Computed values

In3AlN2P2 in P3m1 / r2SCAN / lattice constant a 3.764 Å / lattice constant c 12.39 Å
PdNiGe in P4/nmm, Mg substituting for Pd, 1 in 8 / r2SCAN / lattice constant a 3.658 Å / lattice constant c 6.166 Å / mean distance from the doped site to its 13 nearest neighbours 2.876 Å / change in volume per atom 1.910 %
InAlAsSb in P3m1 / HSE06 / lattice constant a 4.319 Å / lattice constant c 14.24 Å / density 4.885 g/cm³ / mean distance to the nearest neighbour 2.598 Å / shortest distance between two atoms 2.469 Å
Fr2RbScF6 in Fm-3m / r2SCAN / lattice constant a 9.443 Å
Mn2FeGe, (110) film, ~8 Å thick / PBEsol (remark: doubtful) / lattice constant a 3.983 Å / lattice constant b 5.633 Å / mean distance to the nearest neighbour 2.382 Å / height between the outermost atoms 6.309 Å
SnGeBi4Te8 in P2/m / r2SCAN+rVV10 / lattice constant a 7.592 Å / lattice constant b 4.373 Å / lattice constant c 14.28 Å / density 7.287 g/cm³ / mean distance to the nearest neighbour 3.046 Å / β of the conventional cell 100.1 °
Hf4GeSi in P4/mcc / r2SCAN / lattice constant a 6.579 Å / lattice constant c 5.228 Å
Pb2Sn2SeTe3 in R-3m / PBEsol / lattice constant a 4.439 Å / lattice constant c 43.49 Å / density 7.475 g/cm³ / mean distance to the nearest neighbour 3.114 Å / shortest distance between two atoms 3.007 Å